Relaxed structures from a DFT study of CO on Se's site in free-standing monolayer 1T-PtSe2

They can include metastable forms and reference structures, such as a clean host or a free molecule. Learned potentials proposed many of the starting structures, and made any amorphous part.

A slab (COPt25Se49, net moment 2 μB), relaxed in HSE06:
76
Lattice="18.4601 0 0 -9.23 15.9869 0 0 0 19" pbc="T T F"
Se 3.859 4.36 7.613
Se 16.537 1.021 7.706
Se 5.519 1.062 7.743
Se 12.892 1.059 7.75
Se 7.429 4.281 7.732
Se 1.833 7.446 7.743
Se 5.575 7.49 7.732
Se 5.516 13.833 7.749
Se 1.788 1.083 7.777
Se 9.217 1.067 7.754
Se -0.014 4.205 7.778
Se 11.094 4.276 7.776
Se 14.793 4.251 7.806
Se -1.854 7.436 7.795
Se 9.271 7.484 7.781
Se 12.953 7.459 7.825
Se -0.021 10.642 7.771
Se 3.686 10.646 7.754
Se -3.702 10.652 7.807
Se 7.404 10.667 7.774
Se 11.09 10.685 7.824
Se -1.87 13.845 7.771
Se 1.822 13.842 7.757
Se -5.563 13.861 7.794
Se 9.231 13.882 7.803
Pt 1.9 3.229 8.975
Pt 5.559 3.219 9.009
Pt 3.721 6.403 9.009
Pt 7.406 6.407 9.047
Pt 3.663 0.026 9.062
Pt 7.364 0.003 9.054
Pt 18.375 0.085 9.105
Pt 16.646 3.08 9.106
Pt 9.238 3.198 9.061
Pt 12.926 3.185 9.071
Pt -3.669 6.357 9.118
Pt 0.009 6.357 9.063
Pt 11.093 6.396 9.1
Pt -5.532 9.595 9.125
Pt -1.85 9.575 9.092
Pt 1.838 9.574 9.054
Pt 5.543 9.598 9.06
Pt 9.239 9.606 9.099
Pt -7.405 12.828 9.116
Pt -3.709 12.795 9.091
Pt -0.019 12.778 9.068
Pt 3.671 12.774 9.058
Pt 7.375 12.799 9.069
Pt 1.821 15.977 9.058
Pt 5.49 15.959 9.051
C -0.459 1.864 10.271
Se 7.374 2.138 10.347
Se 3.69 2.186 10.306
Se 1.893 5.301 10.307
Se 5.555 5.339 10.322
Se 3.693 8.515 10.347
Se 11.075 2.119 10.365
Se 14.742 2.08 10.383
Se -1.796 5.243 10.394
Se 9.23 5.327 10.37
Se 12.926 5.299 10.407
Se -3.68 8.501 10.411
Se 0.01 8.496 10.368
Se 7.382 8.528 10.369
Se 11.073 8.525 10.414
Se -5.554 11.747 10.41
Se -1.856 11.718 10.384
Se 1.832 11.706 10.361
Se 5.527 11.73 10.364
Se 9.206 11.742 10.405
Se -3.714 14.945 10.367
Se -0.023 14.918 10.361
Se 3.655 14.9 10.367
Se 7.327 14.924 10.382
Se -7.434 15.006 10.392
O -0.194 2.015 11.387

A slab (COPt25Se49, charge -1, net moment 1 μB), relaxed in r2SCAN+rVV10:
76
Lattice="18.4222 0 0 -9.2111 15.9541 0 0 0 19" pbc="T T F"
Se 16.507 1.022 7.715
Se 3.853 4.352 7.664
Se 1.798 1.093 7.803
Se 5.511 1.063 7.789
Se 9.196 1.071 7.802
Se 12.86 1.066 7.782
Se 0.004 4.202 7.802
Se 7.411 4.274 7.789
Se 11.057 4.271 7.829
Se 14.695 4.298 7.788
Se -1.856 7.425 7.841
Se 1.834 7.432 7.789
Se 5.564 7.472 7.789
Se 9.247 7.466 7.843
Se -0.019 10.62 7.812
Se 3.683 10.62 7.802
Se 7.385 10.631 7.829
Se -5.551 13.826 7.841
Se -1.865 13.819 7.812
Se 1.82 13.814 7.792
Se 5.51 13.795 7.782
Se 9.228 13.768 7.788
Se 12.919 7.448 7.882
Se -3.7 10.627 7.861
Se 11.068 10.655 7.882
Pt 1.905 3.227 9.024
Pt 3.653 0.024 9.121
Pt 7.349 0.002 9.122
Pt 18.341 0.106 9.133
Pt 16.631 3.068 9.133
Pt 5.541 3.208 9.085
Pt 9.216 3.192 9.139
Pt 12.9 3.182 9.13
Pt 0.005 6.342 9.121
Pt 3.706 6.386 9.085
Pt 7.386 6.392 9.13
Pt 1.834 9.554 9.122
Pt 5.53 9.577 9.138
Pt 3.667 12.749 9.117
Pt -0.017 12.754 9.129
Pt 7.363 12.771 9.13
Pt 1.821 15.946 9.117
Pt 5.485 15.93 9.09
Pt -3.664 6.353 9.187
Pt 11.068 6.382 9.178
Pt -5.522 9.575 9.206
Pt -1.845 9.556 9.159
Pt 9.219 9.585 9.178
Pt -7.383 12.795 9.187
Pt -3.7 12.769 9.16
C -0.45 1.868 10.215
Se 7.351 2.127 10.446
Se 14.728 2.087 10.426
Se 3.67 2.173 10.395
Se 1.875 5.283 10.395
Se 5.535 5.323 10.422
Se 3.675 8.494 10.445
Se 1.828 11.685 10.446
Se -0.019 14.886 10.446
Se 3.656 14.874 10.44
Se 7.329 14.903 10.426
Se 11.053 2.106 10.459
Se -1.795 5.215 10.454
Se 9.209 5.312 10.472
Se 12.907 5.285 10.49
Se -3.659 8.491 10.52
Se 0.008 8.477 10.455
Se 7.362 8.51 10.472
Se 11.054 8.509 10.516
Se -5.53 11.731 10.52
Se -1.845 11.698 10.473
Se 5.508 11.711 10.459
Se 9.188 11.726 10.49
Se -3.708 14.913 10.455
Se -7.435 14.983 10.454
O -0.13 2.052 11.336

A slab (COPt25Se49, charge -2), relaxed in r2SCAN+rVV10:
76
Lattice="18.4222 0 0 -9.2111 15.9541 0 0 0 19" pbc="T T F"
Se 1.843 1.063 7.718
Se 16.57 1.062 7.719
Se -0.004 4.262 7.718
Se 14.581 4.346 7.74
Se 3.847 4.353 7.73
Se 9.208 13.657 7.743
Se 5.537 1.084 7.822
Se 12.878 1.084 7.823
Se -1.869 7.451 7.822
Se 1.861 7.451 7.821
Se -0.004 10.635 7.828
Se -5.539 13.808 7.823
Se -1.849 13.831 7.828
Se 1.841 13.831 7.828
Se 5.531 13.808 7.823
Se 9.208 1.088 7.865
Se 7.376 4.265 7.891
Se 11.04 4.265 7.893
Se 9.208 7.448 7.914
Se 5.536 7.453 7.891
Se 12.88 7.452 7.894
Se -3.707 10.628 7.865
Se 3.7 10.628 7.865
Se 7.368 10.626 7.893
Se 11.048 10.626 7.894
Pt 3.664 0.012 9.097
Pt 14.75 0.011 9.099
Pt -0.004 0.134 9.079
Pt -1.732 3.127 9.077
Pt 1.725 3.128 9.074
Pt -0.003 6.365 9.097
Pt 7.358 0.005 9.16
Pt 11.056 0.005 9.161
Pt 5.507 3.193 9.167
Pt 9.208 3.191 9.218
Pt 12.909 3.193 9.17
Pt -3.679 6.37 9.17
Pt 3.673 6.37 9.167
Pt 7.361 6.382 9.224
Pt 11.054 6.382 9.226
Pt -5.528 9.576 9.219
Pt -1.844 9.568 9.161
Pt 1.838 9.567 9.16
Pt 5.521 9.576 9.218
Pt 9.208 9.58 9.227
Pt -7.38 12.78 9.171
Pt -3.694 12.771 9.162
Pt -0.004 12.766 9.153
Pt 3.686 12.77 9.161
Pt 7.373 12.78 9.171
C -0.011 2.123 10.088
Se 3.587 2.136 10.402
Se 14.826 2.133 10.407
Se -1.802 5.238 10.405
Se 1.797 5.237 10.402
Se -7.421 14.971 10.407
Se 7.413 14.97 10.408
Se 7.332 2.104 10.523
Se 11.083 2.103 10.525
Se 5.495 5.304 10.51
Se 9.207 5.309 10.549
Se 12.921 5.304 10.513
Se -3.649 8.496 10.524
Se -0.003 8.484 10.465
Se 3.642 8.495 10.523
Se 7.355 8.516 10.55
Se -5.524 11.744 10.525
Se -1.841 11.705 10.482
Se 1.834 11.704 10.482
Se 5.517 11.744 10.525
Se 9.207 11.735 10.513
Se -3.711 14.907 10.465
Se -0.004 14.888 10.482
Se 3.703 14.906 10.466
Se 11.06 8.517 10.551
O -0.002 2.133 11.282

A slab (COPt25Se49, charge -2), relaxed in r2SCAN+rVV10:
76
Lattice="18.4222 0 0 -9.2111 15.9541 0 0 0 19" pbc="T T F"
Se 4.092 4.49 7.555
Se 16.497 1.016 7.796
Se 5.505 1.064 7.843
Se 1.832 7.427 7.843
Se 1.777 1.088 7.869
Se 9.193 1.075 7.879
Se 12.852 1.065 7.868
Se -0.011 4.186 7.869
Se 7.415 4.274 7.852
Se 11.054 4.268 7.914
Se 14.669 4.296 7.864
Se -1.872 7.422 7.907
Se 5.567 7.475 7.852
Se 9.248 7.467 7.922
Se -3.711 10.621 7.932
Se -0.028 10.615 7.873
Se 3.685 10.615 7.879
Se 7.38 10.63 7.914
Se 9.213 13.747 7.864
Se -5.562 13.813 7.907
Se -1.875 13.813 7.873
Se 1.813 13.81 7.859
Se 5.506 13.789 7.868
Se 12.911 7.445 7.962
Se 11.061 10.65 7.962
Pt 1.828 3.183 9.122
Pt 5.543 3.213 9.125
Pt 3.712 6.385 9.125
Pt 3.644 0.028 9.173
Pt 7.339 0.001 9.182
Pt 18.333 0.103 9.207
Pt 16.625 3.063 9.207
Pt 9.214 3.188 9.221
Pt 12.888 3.176 9.218
Pt 0.004 6.333 9.173
Pt 7.381 6.389 9.195
Pt 1.828 9.546 9.182
Pt -1.851 9.551 9.226
Pt 5.525 9.577 9.221
Pt -0.025 12.749 9.193
Pt 3.658 12.744 9.193
Pt -3.707 12.767 9.226
Pt 7.353 12.765 9.218
Pt 1.812 15.941 9.193
Pt 5.477 15.926 9.174
Pt 14.752 6.348 9.263
Pt 11.062 6.379 9.261
Pt -5.528 9.572 9.285
Pt 9.213 9.582 9.261
Pt 11.031 12.793 9.263
C -0.435 1.876 10.291
Se 3.651 2.195 10.408
Se 1.884 5.256 10.408
Se 7.333 2.115 10.52
Se 14.727 2.08 10.511
Se -1.792 5.211 10.515
Se 5.523 5.316 10.464
Se 9.198 5.306 10.547
Se 0.005 8.47 10.514
Se 3.656 8.484 10.52
Se 7.352 8.504 10.547
Se -1.85 11.695 10.539
Se 1.816 11.679 10.512
Se -3.715 14.915 10.514
Se -0.031 14.879 10.512
Se 3.644 14.867 10.52
Se 7.323 14.905 10.511
Se -7.437 14.988 10.515
Se 11.063 2.082 10.561
Se 12.902 5.281 10.574
Se -3.659 8.487 10.595
Se 11.049 8.507 10.6
Se -5.533 11.733 10.595
Se 5.492 11.73 10.561
Se 9.182 11.724 10.574
O -0.214 2.004 11.445

A slab (COPt25Se49, charge -2, net moment 2 μB), relaxed in r2SCAN+rVV10:
76
Lattice="18.4222 0 0 -9.2111 15.9541 0 0 0 19" pbc="T T F"
Se 16.519 1.03 7.703
Se 3.859 4.352 7.653
Se 1.801 1.096 7.792
Se 5.507 1.071 7.772
Se 9.196 1.066 7.79
Se 12.864 1.07 7.775
Se 0.006 4.202 7.792
Se 7.418 4.282 7.793
Se 11.06 4.27 7.841
Se 14.698 4.304 7.79
Se -1.858 7.423 7.839
Se 1.836 7.425 7.77
Se 5.574 7.472 7.79
Se -0.012 10.625 7.805
Se 3.675 10.625 7.791
Se 7.387 10.632 7.836
Se -5.555 13.825 7.837
Se -1.861 13.82 7.8
Se 1.822 13.81 7.793
Se 5.516 13.796 7.772
Se 9.236 13.769 7.785
Se 9.25 7.469 7.86
Se 12.923 7.451 7.899
Se -3.694 10.631 7.862
Se 11.072 10.655 7.897
Pt 1.911 3.231 9.013
Pt 3.657 0.026 9.111
Pt 7.35 0.007 9.112
Pt 11.034 0.008 9.112
Pt 18.345 0.11 9.128
Pt 16.637 3.069 9.13
Pt 5.546 3.208 9.079
Pt 9.222 3.188 9.145
Pt 12.903 3.182 9.133
Pt 0.008 6.345 9.113
Pt 3.709 6.389 9.077
Pt 7.388 6.396 9.138
Pt 1.839 9.549 9.113
Pt 5.535 9.579 9.143
Pt 3.68 12.745 9.111
Pt -0.021 12.753 9.122
Pt 7.367 12.773 9.129
Pt 5.492 15.934 9.081
Pt -3.659 6.356 9.195
Pt 11.07 6.38 9.19
Pt -5.511 9.58 9.218
Pt -1.848 9.556 9.161
Pt 9.216 9.588 9.19
Pt -7.38 12.798 9.192
Pt -3.699 12.768 9.158
C -0.456 1.864 10.217
Se 7.349 2.127 10.443
Se 14.736 2.087 10.422
Se 3.674 2.174 10.385
Se 1.878 5.285 10.385
Se 5.532 5.32 10.423
Se 0.015 8.475 10.446
Se 3.675 8.491 10.44
Se 1.833 11.686 10.429
Se -3.705 14.92 10.445
Se -0.017 14.889 10.431
Se 3.663 14.876 10.424
Se 7.333 14.908 10.418
Se 11.061 2.118 10.474
Se -1.785 5.214 10.455
Se 9.21 5.328 10.491
Se 12.911 5.29 10.502
Se -3.664 8.482 10.539
Se 7.382 8.498 10.496
Se 11.053 8.506 10.528
Se -5.535 11.735 10.533
Se -1.845 11.7 10.471
Se 5.517 11.715 10.464
Se 9.195 11.73 10.5
Se -7.43 14.991 10.452
O -0.158 2.035 11.347

A slab (COPt25Se49, charge -2), relaxed in HSE06:
76
Lattice="18.4601 0 0 -9.23 15.9869 0 0 0 19" pbc="T T F"
Se 1.851 1.061 7.741
Se 16.606 1.06 7.74
Se 0 4.266 7.741
Se 3.872 4.367 7.745
Se 5.555 1.085 7.843
Se 12.905 1.085 7.844
Se 14.601 4.36 7.754
Se -1.871 7.466 7.843
Se 1.872 7.466 7.842
Se 9.23 13.679 7.768
Se -5.546 13.831 7.846
Se 5.546 13.83 7.846
Se 9.23 1.09 7.889
Se 7.401 4.274 7.921
Se 11.061 4.274 7.922
Se 5.556 7.47 7.922
Se 9.231 7.463 7.947
Se 12.907 7.469 7.923
Se -3.712 10.647 7.89
Se 3.713 10.647 7.89
Se 7.387 10.642 7.925
Se 11.075 10.643 7.925
Se 0 10.655 7.85
Se -1.849 13.857 7.851
Se 1.849 13.857 7.851
Pt 3.677 0.01 9.096
Pt 14.782 0.009 9.097
Pt -0.001 0.129 9.075
Pt -1.736 3.13 9.072
Pt 1.734 3.131 9.07
Pt 0.001 6.375 9.093
Pt 7.378 0.003 9.162
Pt 11.082 0.002 9.163
Pt 5.527 3.199 9.167
Pt 9.231 3.195 9.226
Pt 12.934 3.198 9.17
Pt -3.686 6.383 9.17
Pt 3.688 6.384 9.167
Pt 7.381 6.394 9.234
Pt 11.08 6.393 9.236
Pt -5.535 9.594 9.227
Pt -1.844 9.585 9.162
Pt 1.845 9.585 9.162
Pt 5.536 9.594 9.227
Pt 9.231 9.598 9.238
Pt -7.39 12.802 9.175
Pt -3.697 12.794 9.164
Pt 0 12.789 9.153
Pt 3.697 12.794 9.164
Pt 7.391 12.802 9.174
C -0.011 2.112 10.073
Se 3.607 2.138 10.377
Se 14.852 2.135 10.38
Se -1.805 5.251 10.378
Se 1.808 5.251 10.375
Se 0.001 8.498 10.441
Se -3.715 14.935 10.443
Se 3.714 14.934 10.444
Se -7.428 14.996 10.385
Se 7.427 14.995 10.385
Se 7.355 2.103 10.506
Se 11.105 2.102 10.507
Se 5.508 5.312 10.49
Se 9.23 5.318 10.538
Se 12.953 5.311 10.493
Se -3.652 8.516 10.506
Se 3.653 8.516 10.506
Se 7.374 8.532 10.539
Se 11.087 8.533 10.54
Se -1.839 11.727 10.462
Se 1.84 11.726 10.461
Se -5.527 11.764 10.508
Se 5.527 11.764 10.508
Se 9.23 11.76 10.497
Se 0 14.914 10.461
O -0.006 2.124 11.26

A slab (COPt25Se49, charge +2), relaxed in HSE06:
76
Lattice="18.4601 0 0 -9.23 15.9869 0 0 0 19" pbc="T T F"
Se -0.01 4.242 7.45
Se 7.368 4.266 7.441
Se 11.073 4.266 7.442
Se -1.851 7.469 7.447
Se 1.832 7.469 7.447
Se 5.523 7.478 7.437
Se 9.221 7.488 7.426
Se 12.918 7.477 7.437
Se 5.505 1.058 7.489
Se 9.22 1.064 7.471
Se 12.936 1.059 7.49
Se 3.681 4.264 7.484
Se 14.76 4.264 7.485
Se -3.693 10.681 7.472
Se -0.01 10.672 7.483
Se 3.674 10.681 7.473
Se 7.377 10.709 7.47
Se 11.064 10.709 7.47
Se -5.541 13.879 7.516
Se -1.855 13.863 7.498
Se 1.836 13.863 7.498
Se 5.521 13.879 7.517
Se 1.786 1.027 7.59
Se 16.654 1.027 7.591
Se 9.22 14.018 7.602
Pt 1.871 3.215 8.728
Pt 16.569 3.215 8.729
Pt -0.01 6.393 8.747
Pt 3.693 6.4 8.742
Pt 7.378 6.413 8.732
Pt 11.063 6.413 8.732
Pt 14.747 6.4 8.743
Pt 3.692 0.001 8.84
Pt 7.375 0.011 8.787
Pt 11.065 0.011 8.788
Pt 14.748 0.001 8.841
Pt 5.532 3.22 8.759
Pt 9.22 3.209 8.755
Pt 12.909 3.22 8.76
Pt -5.547 9.606 8.757
Pt -1.855 9.595 8.77
Pt 1.836 9.595 8.77
Pt 5.528 9.605 8.757
Pt 9.22 9.612 8.755
Pt -7.39 12.81 8.816
Pt -3.695 12.795 8.802
Pt -0.01 12.795 8.797
Pt 3.675 12.795 8.802
Pt 7.371 12.81 8.816
Pt -0.01 0.038 9.093
Se -1.845 5.305 10.045
Se 1.825 5.305 10.044
Se 9.22 5.356 10.039
Se -3.711 8.513 10.048
Se 3.692 8.513 10.048
Se 7.381 8.53 10.047
Se 11.059 8.531 10.047
Se 3.66 2.174 10.093
Se 7.369 2.166 10.061
Se 11.071 2.166 10.061
Se 14.781 2.174 10.094
Se 5.548 5.355 10.063
Se 12.893 5.355 10.064
Se -0.01 8.512 10.065
Se -5.553 11.712 10.082
Se -1.854 11.713 10.093
Se 1.834 11.713 10.093
Se 5.533 11.712 10.083
Se 9.22 11.717 10.099
Se -3.682 14.929 10.115
Se -0.01 14.941 10.089
Se 3.662 14.929 10.116
Se -7.307 14.868 10.224
Se 7.287 14.867 10.225
C -0.011 1.304 10.576
O -0.014 1.826 11.574

A slab (COPt25Se49, charge +1, net moment 1 μB), relaxed in HSE06:
76
Lattice="18.4601 0 0 -9.23 15.9869 0 0 0 19" pbc="T T F"
Se 16.566 1.038 7.656
Se 1.832 1.093 7.723
Se 5.534 1.068 7.724
Se 9.228 1.067 7.724
Se 12.909 1.062 7.705
Se 0.016 4.237 7.723
Se 3.716 4.277 7.728
Se 7.402 4.276 7.71
Se 11.097 4.275 7.728
Se 1.846 7.456 7.724
Se 5.558 7.47 7.71
Se 9.265 7.48 7.732
Se 3.692 10.655 7.724
Se 7.405 10.67 7.728
Se 5.529 13.846 7.705
Se 1.837 13.85 7.733
Se 14.815 4.26 7.754
Se -1.83 7.449 7.761
Se 12.964 7.465 7.771
Se -3.682 10.664 7.77
Se -0.001 10.654 7.752
Se 11.101 10.691 7.771
Se -5.54 13.875 7.76
Se -1.85 13.856 7.752
Se 9.251 13.898 7.754
Pt 3.68 0.025 9.039
Pt 7.381 0.008 9.036
Pt 11.071 0 9.025
Pt 1.913 3.236 8.959
Pt 5.553 3.218 9.009
Pt 9.243 3.204 9.022
Pt 12.943 3.196 9.017
Pt 0.015 6.372 9.039
Pt 3.718 6.398 9.009
Pt 7.408 6.409 9.016
Pt 11.1 6.401 9.046
Pt 1.852 9.585 9.036
Pt 5.55 9.6 9.022
Pt 9.248 9.609 9.046
Pt -0.002 12.788 9.048
Pt 3.69 12.785 9.025
Pt 7.393 12.808 9.017
Pt 5.515 15.974 9.005
Pt -0.057 0.104 9.063
Pt -1.784 3.096 9.062
Pt -3.659 6.368 9.069
Pt -5.522 9.601 9.075
Pt -1.837 9.585 9.062
Pt -7.39 12.832 9.069
Pt -3.693 12.801 9.062
C -0.449 1.874 10.236
Se 11.09 2.141 10.315
Se 14.769 2.104 10.324
Se 3.679 2.164 10.324
Se 7.382 2.155 10.316
Se 1.868 5.301 10.324
Se 5.567 5.346 10.328
Se 9.242 5.338 10.328
Se 0.017 8.504 10.347
Se 3.711 8.513 10.316
Se 7.398 8.532 10.328
Se 1.854 11.716 10.339
Se 5.554 11.731 10.315
Se -3.703 14.947 10.347
Se -0.003 14.932 10.339
Se 3.685 14.917 10.328
Se 7.361 14.935 10.325
Se -1.795 5.256 10.361
Se 12.935 5.312 10.351
Se -3.676 8.507 10.368
Se 11.082 8.53 10.359
Se -5.547 11.747 10.368
Se -1.845 11.724 10.359
Se 9.222 11.744 10.351
Se -7.422 15.002 10.361
O -0.156 2.043 11.344

A slab (COPt25Se49), relaxed in HSE06:
76
Lattice="18.4601 0 0 -9.23 15.9869 0 0 0 19" pbc="T T F"
Se 16.518 1.01 7.959
Se 1.842 1.126 8.14
Se 5.517 1.06 8.142
Se 9.197 1.06 8.119
Se 12.866 1.059 8.066
Se 0.05 4.229 8.14
Se 7.379 4.27 8.117
Se 11.063 4.272 8.123
Se 14.73 4.3 8.079
Se 1.831 7.445 8.142
Se 5.542 7.453 8.117
Se 9.245 7.469 8.144
Se -0.021 10.639 8.146
Se 3.67 10.633 8.119
Se 7.385 10.642 8.123
Se -1.873 13.847 8.146
Se 1.81 13.835 8.111
Se 5.504 13.81 8.066
Se 9.243 13.804 8.079
Se 3.656 4.242 8.172
Se -1.846 7.432 8.167
Se 12.941 7.462 8.18
Se -3.707 10.649 8.177
Se 11.087 10.674 8.18
Se -5.562 13.869 8.167
Pt 5.484 15.956 9.338
Pt 18.366 0.086 9.353
Pt 16.641 3.073 9.353
Pt 5.542 3.203 9.43
Pt 9.223 3.194 9.421
Pt 12.918 3.183 9.392
Pt 3.699 6.396 9.43
Pt 7.39 6.398 9.428
Pt 1.831 9.575 9.441
Pt 5.531 9.587 9.421
Pt -0.023 12.776 9.438
Pt 3.667 12.771 9.403
Pt 7.37 12.793 9.392
Pt -1.868 15.982 9.441
Pt 1.817 15.975 9.403
Pt 3.662 0.018 9.455
Pt 1.917 3.238 9.485
Pt 0.001 6.359 9.455
Pt 11.08 6.39 9.45
Pt 14.779 6.361 9.465
Pt -1.857 9.572 9.462
Pt 9.228 9.598 9.45
Pt 12.918 9.59 9.487
Pt -3.714 12.79 9.462
Pt 11.052 12.815 9.465
C -0.337 1.937 10.235
Se 14.762 2.082 10.649
Se 7.338 14.94 10.649
Se 7.375 2.137 10.728
Se 11.071 2.118 10.706
Se -1.826 5.201 10.718
Se 5.551 5.336 10.739
Se 9.226 5.321 10.733
Se 12.923 5.289 10.735
Se 3.692 8.516 10.728
Se 7.375 8.526 10.733
Se 1.832 11.713 10.731
Se 5.523 11.726 10.706
Se 9.196 11.744 10.735
Se -0.016 14.914 10.731
Se 3.67 14.908 10.69
Se -7.484 15.002 10.718
Se 3.723 2.137 10.78
Se 1.867 5.353 10.78
Se -3.686 8.501 10.784
Se -0.008 8.498 10.753
Se 11.064 8.52 10.768
Se -5.557 11.742 10.784
Se -1.861 11.715 10.755
Se -3.721 14.929 10.753
O 0.443 2.387 11.041

A slab (COPt25Se49, charge -1, net moment 1 μB), relaxed in HSE06:
76
Lattice="18.4601 0 0 -9.23 15.9869 0 0 0 19" pbc="T T F"
Se 16.538 1.022 7.738
Se 3.872 4.367 7.674
Se 1.797 1.099 7.836
Se 5.523 1.067 7.804
Se 9.215 1.074 7.811
Se 12.885 1.067 7.793
Se 0.004 4.204 7.836
Se 7.432 4.286 7.797
Se 11.082 4.282 7.839
Se 14.727 4.305 7.805
Se 1.839 7.447 7.804
Se 5.582 7.491 7.797
Se -0.018 10.641 7.823
Se 3.691 10.641 7.811
Se 7.403 10.653 7.839
Se -1.87 13.848 7.823
Se 1.824 13.842 7.801
Se 5.521 13.823 7.793
Se 9.246 13.799 7.805
Se -1.857 7.437 7.858
Se 9.271 7.484 7.853
Se 12.95 7.466 7.896
Se -3.706 10.65 7.874
Se 11.094 10.679 7.897
Se -5.564 13.857 7.859
Pt 1.924 3.242 9.027
Pt 3.661 0.027 9.12
Pt 7.365 0.003 9.112
Pt 18.369 0.098 9.134
Pt 16.653 3.07 9.134
Pt 5.564 3.219 9.074
Pt 9.237 3.199 9.126
Pt 12.924 3.188 9.119
Pt 0.008 6.354 9.119
Pt 3.723 6.406 9.074
Pt 7.407 6.408 9.117
Pt 1.839 9.574 9.112
Pt 5.543 9.598 9.126
Pt -0.017 12.78 9.116
Pt 3.673 12.774 9.105
Pt 7.376 12.795 9.12
Pt 1.823 15.978 9.105
Pt 5.491 15.96 9.084
Pt -3.671 6.366 9.181
Pt 11.093 6.397 9.168
Pt -5.531 9.596 9.199
Pt -1.847 9.576 9.151
Pt 9.24 9.606 9.168
Pt -7.398 12.822 9.182
Pt -3.707 12.797 9.151
C -0.482 1.853 10.212
Se 7.373 2.132 10.413
Se 11.073 2.109 10.426
Se 14.747 2.086 10.4
Se 3.697 2.182 10.369
Se -1.801 5.228 10.43
Se 1.892 5.308 10.368
Se 5.554 5.338 10.389
Se 9.231 5.324 10.439
Se 0.01 8.498 10.425
Se 3.687 8.517 10.413
Se 7.38 8.53 10.439
Se -1.847 11.723 10.44
Se 1.831 11.71 10.412
Se 5.517 11.733 10.426
Se -3.711 14.944 10.425
Se -0.02 14.915 10.412
Se 3.658 14.902 10.408
Se 7.334 14.925 10.4
Se -7.449 15.01 10.43
Se 12.933 5.294 10.458
Se -3.666 8.512 10.491
Se 11.078 8.527 10.486
Se -5.537 11.754 10.491
Se 9.206 11.75 10.459
O -0.164 2.037 11.326

A slab (COPt25Se49, charge -1, net moment 1 μB), relaxed in HSE06:
76
Lattice="18.4601 0 0 -9.23 15.9869 0 0 0 19" pbc="T T F"
Se 16.548 1.027 7.739
Se 3.881 4.372 7.674
Se 1.807 1.106 7.838
Se 5.532 1.072 7.805
Se 9.225 1.079 7.812
Se 12.895 1.073 7.795
Se 0.015 4.209 7.838
Se 7.442 4.292 7.797
Se 11.091 4.288 7.84
Se 14.737 4.311 7.806
Se 1.849 7.452 7.805
Se 5.592 7.496 7.798
Se -0.009 10.646 7.824
Se 3.701 10.647 7.812
Se 7.413 10.659 7.84
Se 1.833 13.848 7.802
Se 5.53 13.828 7.795
Se 9.256 13.804 7.806
Se -1.86 13.854 7.824
Se -1.847 7.443 7.859
Se 9.281 7.49 7.854
Se 12.959 7.471 7.898
Se -3.696 10.655 7.875
Se 11.104 10.684 7.898
Se -5.554 13.863 7.859
Pt 1.933 3.248 9.031
Pt 3.671 0.033 9.121
Pt 7.375 0.009 9.113
Pt 18.379 0.103 9.134
Pt 16.663 3.076 9.134
Pt 5.573 3.225 9.074
Pt 9.247 3.205 9.127
Pt 12.933 3.194 9.121
Pt 0.018 6.36 9.121
Pt 3.733 6.412 9.074
Pt 7.417 6.414 9.117
Pt 1.849 9.58 9.113
Pt 5.553 9.603 9.127
Pt -0.007 12.785 9.118
Pt 3.683 12.78 9.107
Pt 7.386 12.801 9.121
Pt 1.833 15.983 9.107
Pt 5.501 15.965 9.085
Pt -3.661 6.372 9.183
Pt 11.103 6.402 9.169
Pt -5.521 9.602 9.2
Pt -1.837 9.582 9.152
Pt 9.25 9.612 9.169
Pt -7.388 12.828 9.183
Pt -3.697 12.802 9.152
C -0.472 1.859 10.213
Se 7.383 2.138 10.414
Se 11.083 2.114 10.427
Se 14.756 2.091 10.401
Se 3.708 2.188 10.37
Se -1.791 5.234 10.431
Se 1.903 5.315 10.37
Se 5.564 5.344 10.389
Se 9.24 5.329 10.44
Se 0.02 8.504 10.426
Se 3.697 8.522 10.414
Se 7.389 8.535 10.44
Se -1.838 11.729 10.441
Se 1.841 11.715 10.413
Se 5.526 11.738 10.427
Se -3.701 14.949 10.426
Se -0.01 14.921 10.413
Se 3.668 14.907 10.409
Se 7.343 14.931 10.401
Se -7.439 15.016 10.431
Se 12.943 5.3 10.46
Se -3.656 8.518 10.492
Se 11.087 8.533 10.488
Se -5.527 11.759 10.492
Se 9.216 11.756 10.46
O -0.149 2.046 11.326
